Simulation summary

Compound; Symmetry; Case; Method; Remark; Result
carbon dioxide-III; Cmce; at 4 GPa; rev-vdW-DF2; -; orientationally averaged effective hole mass (harmonic average) 2.210 m_e
Zn3Be2S4Se; I-4m2; -; r²SCAN; -; orientationally averaged effective hole mass (harmonic average) 0.447 m_e
YLuAl2O6; P4/mmm; -; r²SCAN; -; orientationally averaged effective hole mass (harmonic average) 0.750 m_e
Sb2WO6; C2/m; -; r²SCAN; -; orientationally averaged effective hole mass (harmonic average) 2.550 m_e
willemite-II silicon nitride; -; +1.5% biaxial strain in the (001) plane, other dimensions held; r²SCAN; doubtful; orientationally averaged effective hole mass (harmonic average) 1.343 m_e
TlAlF6; R-3; -; SCAN; -; orientationally averaged effective hole mass (harmonic average) 2.708 m_e
CsNa2BiSe4; I-42m; -; SCAN+rVV10; -; orientationally averaged effective hole mass (harmonic average) 0.767 m_e
C15H10O2; P-1; -; r²SCAN+D3(BJ); -; orientationally averaged effective hole mass (harmonic average) 2.278 m_e
β-acetonitrile (C2H3N); -; -; MN15-L; doubtful; orientationally averaged effective hole mass (harmonic average) 1.917 m_e
Hf3ZrS2Se6; P3m1; -; SOGGA11; -; orientationally averaged effective hole mass (harmonic average) 0.292 m_e
Li2ZnSi; F-43m; -; mTASK; -; orientationally averaged effective hole mass (harmonic average) 0.126 m_e
YGaN2; P3m1; at 3 GPa; GGA-PBEsol; doubtful; orientationally averaged effective hole mass (harmonic average) 1.637 m_e
Cs4Pd2Te3Se; C2/m; Cm order with 0% unlike pairs; r²SCAN+rVV10; -; "orientationally averaged effective hole mass (harmonic average) 1.940 m_e; ΔE vs. Pm order 2.157 meV/atom"
tin dioxide; Ama2; -; PBEsol+D3(BJ); -; orientationally averaged effective hole mass (harmonic average) 1.630 m_e
Lu2Cu2SrPbS6; Amm2; -0.75% uniaxial strain along [100]; r²SCAN; doubtful; orientationally averaged effective hole mass (harmonic average) 1.371 m_e
Na3VTe4; P-43m; on the lattice of Ag3VTe4; TASK; -; orientationally averaged effective hole mass (harmonic average) 1.376 m_e